## gaseous RuH2Cl2⁺, quartet, rearranged, cation of: dichlorodihydridoruthenium
ωB97M-V//ωB97X-D3(BJ) results
electronic energy difference E(doublet) − E(quartet): 0.47 eV

## gaseous CoCp(N2)⁺, quartet, cation of: (cyclopentadienyl)(dinitrogen)cobalt
B2GP-PLYP-D3(BJ)//ωB97X-D3(BJ) results
remark: the doublet is spin-contaminated, so the true gap may differ much
electronic energy difference E(doublet) − E(quartet): 0.38 eV

## gaseous WOBr, name: bromooxotungsten
ωB97M-V//ωB97X-D3(BJ) results
remark: the doublet is spin-contaminated, so the true gap may differ much
electronic energy difference E(doublet) − E(quartet): 0.46 eV

## gaseous MoCl2(CO)⁻, quartet, anion of: carbonyldichloromolybdenum
ωB97M-V//ωB97X-D3(BJ) results
electronic energy difference E(doublet) − E(quartet): 0.22 eV

## gaseous TiBr2⁻, quartet, anion of: titanium dibromide
PBE0-D3(BJ)//ωB97X-D3(BJ) results
remark: a ground state's spin is unsure
electronic energy difference E(doublet) − E(quartet): 0.25 eV

## gaseous MoCl2Br2⁻, quartet, anion of: dibromodichloromolybdenum
r2SCAN-D4//ωB97X-D3(BJ) results
remark: the doublet is spin-contaminated, so the true gap may differ much
electronic energy difference E(doublet) − E(quartet): 0.52 eV

## gaseous ZrBr, name: zirconium monobromide
r2SCAN-D4//ωB97X-D3(BJ) results
remark: the doublet is spin-contaminated, so the true gap may differ much; a ground state's spin is unsure
electronic energy difference E(doublet) − E(quartet): 0.25 eV

## gaseous RuF2(CO)2⁺, quartet, cation of: dicarbonyldifluororuthenium
r2SCAN-D4//ωB97X-D3(BJ) results
electronic energy difference E(doublet) − E(quartet): 0.28 eV

## gaseous RhO(OH)⁻, quartet, anion of: hydroxooxorhodium
r2SCAN-D4//ωB97X-D3(BJ) results
remark: the doublet is spin-contaminated, so the true gap may differ much
electronic energy difference E(doublet) − E(quartet): 0.14 eV

## gaseous MoCl2(NCMe)⁻, quartet, anion of: (acetonitrile)dichloromolybdenum
r2SCAN-D4//ωB97X-D3(BJ) results
remark: a ground state's spin is unsure
electronic energy difference E(doublet) − E(quartet): 0.08 eV

## gaseous Nb(OEt)2, name: diethoxoniobium
ωB97M-V//ωB97X-D3(BJ) results
remark: the doublet is spin-contaminated, so the true gap may differ much
electronic energy difference E(doublet) − E(quartet): 0.43 eV

## gaseous Ru(O)H, name: hydridooxoruthenium
B2GP-PLYP-D3(BJ)//ωB97X-D3(BJ) results
remark: the doublet is spin-contaminated, so the true gap may differ much
electronic energy difference E(doublet) − E(quartet): 0.51 eV

## gaseous MoO(NH2), name: amidooxomolybdenum
ωB97M-V//ωB97X-D3(BJ) results
remark: the doublet is spin-contaminated, so the true gap may differ much
electronic energy difference E(doublet) − E(quartet): 0.50 eV

## gaseous RhCl3⁻, quartet, anion of: rhodium trichloride
PBE0-D3(BJ)//ωB97X-D3(BJ) results
remark: a ground state's spin is unsure
electronic energy difference E(doublet) − E(quartet): 0.12 eV

## gaseous RuH2⁺, quartet, rearranged, cation of: ruthenium dihydride
PBE0-D3(BJ)//ωB97X-D3(BJ) results
remark: the doublet is spin-contaminated, so the true gap may differ much
electronic energy difference E(doublet) − E(quartet): 0.60 eV

## gaseous Ru(allyl)Br⁺, quartet, cation of: (allyl)bromoruthenium
B2GP-PLYP-D3(BJ)//ωB97X-D3(BJ) results
remark: a ground state's spin is unsure
electronic energy difference E(doublet) − E(quartet): -0.09 eV